First-principles data

RhB (P63/mmc) by PBEsol -> volume 10 Å³/atom
tetragonal perovskite barium metatitanate, -3% [001] uniaxial strain by PBE -> lowest optical phonon at the zone centre (negative if imaginary) -184.7 cm⁻¹, mean electronic relative permittivity 6.076, long-wavelength refractive index (mean over directions) 2.465, birefringence (extraordinary less ordinary index) -0.177; vs experiment: unstrained BaTiO3 (P4mm): electronic permittivity 5.8 (square of refractive index), refractive index 2.39 (single crystal, wavelength not explicitly stated), size of the birefringence 0.097 (single crystal, at 450 nm)
RuCo (Pm-3m) by RPBE -> theoretical band gap 0.0 eV
ZrSiC2 (P3m1) by PBEsol -> hole mass (harmonic mean over directions) 0.802 m_e
Hf3Cr2Ga6 (Pmmn) by PBE -> volume 16 Å³/atom
K2NiF4-type SRO214 by PW91 -> density of states within about 0.2 eV of the Fermi level 0.477 states/eV per atom
ordered ZnSe0.5Te0.5 (P3m1) by PBE -> elastic constant C13 26.19 GPa, elastic constant C33 95.86 GPa, elastic constant C44 19.76 GPa, Poisson's ratio (Hill average) 0.290, longitudinal speed of sound in a polycrystal 3.878 km/s, transverse speed of sound in a polycrystal 2.108 km/s
moly disulfide, two-dimensional (2D) nanosheet, in-plane uniaxial ε = -0.8%, ⊥ shortest lattice translation by PBE -> mean distance to the nearest neighbour 2.406 Å, height between the outermost atoms 3.134 Å, shortest distance from Mo to its first shell of neighbours 2.406 Å, longest distance from Mo to its first shell of neighbours 2.413 Å, transverse strain in the plane 0.200 %
Ti3GeO8 (Cm), +3% biaxial strain in the (100) plane by PBEsol -> volume 11 Å³/atom
TaCrC2 (R-3m) by PBEsol -> volume 10 Å³/atom
Zn2SSe (P3m1) by PBEsol -> theoretical smallest direct gap 1.439 eV
LiBeP (P4/nmm), +1.5% biaxial strain in the (001) plane by PBE -> lowest optical phonon at the zone centre (negative if imaginary) 187.5 cm⁻¹, mean electronic relative permittivity 8.277, long-wavelength refractive index (mean over directions) 2.877
WGeSi (Cmmm), (001) plane strained biaxially by +1.2% by PBE -> volume 15 Å³/atom
titanium(III) nitride, constrained to the HfN lattice by rSCAN -> density of states within about 0.2 eV of the Fermi level 0.543 states/eV per atom, mean Fermi velocity 5.838 10⁵ m/s, shear modulus (Hill average) 107.0 GPa, Young's modulus (Hill average) 244.7 GPa, elastic constant C11 208.0 GPa, elastic constant C12 67.57 GPa; vs experiment: unstrained TiN (Fm-3m): shear modulus 173 GPa (Brillouin scattering), Young's modulus 440 GPa; unstrained TiN (cubic, Fm-3m): C11 625 GPa, C12 165 GPa
CrTiCO (Cm), on the lattice of CrTiCN by r²SCAN -> net moment 0.1 μB/atom
B20 ruthenium monosilicide by PBE -> lattice constant a 4.735 Å, density 8.080 g/cm³, mean distance to the nearest neighbour 2.392 Å, shortest distance from Ru to another atom 2.392 Å; vs experiment: a = 4.703 Å (FeSi type), density 8.25 g/cm³ (FeSi type)